rev-vdW-DF2 predicts that an ordered monolayer of the alcohol C10H5F17O (R-OH → RO* + H*, R = 1H,1H,2H,2H-perfluorodecyl, H* on a surface anion) on alpha-phase Al2O3 with a clean exposed (0001) plane (2.56 molecules per nm², 1 per cell) (remark: this kind of calculation missed its lab check; such changes were mostly too negative) has a change in work function on coating (the step in the vacuum level, with no band bending) of -0.22 eV. optB88-vdW on rev-vdW-DF2 geometries gives an ordered monolayer of the amine C6H7N (R-NH2 → RNH2*, R = phenyl) on clean copper (111) surface (3.64 molecules per nm², 1 per cell) (remark: this kind of calculation missed its lab check; such changes were mostly too negative; noisy by about 0.05 eV) a change in work function on coating of -1.72 eV. optB88-vdW on rev-vdW-DF2 geometries predicts that an ordered monolayer of the sulfonic acid C12H26O3S (R-SO3H → RSO3* + ½ H2, R = dodecyl) on clean tungsten (110) surface (4.72 molecules per nm², 1 per cell) (remark: this kind of calculation missed its lab check; such changes were mostly too negative; noisy by about 0.05 eV) has a change in work function on coating of -3.43 eV. r2SCAN+rVV10 on rev-vdW-DF2 geometries predicts that an ordered monolayer of the phosphonic acid C8H19O3P (R-PO(OH)2 → RPO3* + H2, R = octyl) on clean TiN(100) surface (4.48 molecules per nm², 2 per cell) (remark: this kind of calculation missed its lab check; such changes were mostly too negative) has a change in work function on coating of 2.08 eV. rev-vdW-DF2 predicts that an ordered monolayer of the thiol C12H26S (R-SH → RS* + ½ H2, R = dodecyl) on clean molybdenum (110) surface (4.77 molecules per nm², 1 per cell) (remark: this kind of calculation missed its lab check; such changes were mostly too negative) has a change in work function on coating of -2.04 eV. BEEF-vdW on rev-vdW-DF2 geometries predicts that an ordered monolayer of the phosphonic acid C12H11O3P (R-PO(OH)2 → RPO3H* + H*, R = biphenyl-4-yl, H* on a surface anion) on bare monoclinic HfO2(001) (3.79 molecules per nm², 2 per cell) (remark: this kind of calculation missed its lab check; such changes were mostly too negative; includes a rearrangement of the surface) has a change in work function on coating (the step in the vacuum level, with no band bending) of -1.82 eV. optB88-vdW on rev-vdW-DF2 geometries predicts that an ordered monolayer of the amine C4H11N (R-NH2 → RNH2*, R = butyl) on clean ruthenium (0001) surface (4.54 molecules per nm², 2 per cell) (remark: this kind of calculation missed its lab check; such changes were mostly too negative; noisy by about 0.05 eV) has a change in work function on coating of -2.92 eV. optB88-vdW on rev-vdW-DF2 geometries gives an ordered monolayer of the thiol C8H18S (R-SH → RS* + ½ H2, R = octyl) on clean cobalt (0001) surface (4.76 molecules per nm², 1 per cell) (remark: this kind of calculation missed its lab check; such changes were mostly too negative; noisy by about 0.05 eV) a change in work function on coating of -1.84 eV. optB88-vdW on rev-vdW-DF2 geometries predicts that an ordered monolayer of the sulfonic acid C12H26O3S (R-SO3H → RSO3* + H*, R = dodecyl, H* on a surface anion) on bare (101)-oriented anatase TiO2 substrate (3.45 molecules per nm², 2 per cell) (remark: this kind of calculation missed its lab check; such changes were mostly too negative) has a change in work function on coating (the step in the vacuum level, with no band bending) of -0.55 eV. rev-vdW-DF2 gives an ordered monolayer of the silanetriol C8H20O3Si (O-H* + R-Si(OH)3 → O-Si(OH)2R* + H2O, R = octyl) on α-cristobalite SiO2(101) surface with 4.9 single silanol groups per nm² (2.45 molecules per nm², 1 per cell) (remark: this kind of calculation missed its lab check; such changes were mostly too negative; the silanes aren't cross-linked) a change in work function on coating (the step in the vacuum level, with no band bending) of -0.03 eV. r2SCAN+rVV10 on rev-vdW-DF2 geometries gives an ordered monolayer of the thiol C2H6S (R-SH → RS* + H*, R = ethyl, H* on a surface anion) on clean Cu2O(111) surface (4.84 molecules per nm², 3 per cell) (remark: this kind of calculation missed its lab check; such changes were mostly too negative; a non-stoichiometric surface may be more stable; the molecules pull a cation off the surface, and may etch it) a change in work function on coating (the step in the vacuum level, with no band bending) of -1.51 eV. r2SCAN+rVV10 on rev-vdW-DF2 geometries predicts that an ordered monolayer of the alkene C4H8 (Si-H* + R-CH=CH2 → Si-CH2CH2R*, R = ethyl) on H-terminated Si(111) (one H per surface Si atom) (3.13 molecules per nm², 2 per cell) (remark: this kind of calculation missed its lab check; such changes were mostly too negative) has a change in work function on coating (the step in the vacuum level, with no band bending) of -0.64 eV.